[DFT-PBEsol] AgSbTe2(010) [C2/m], 4.3 Å thick film: valence band maximum below the vacuum level = 4.26 eV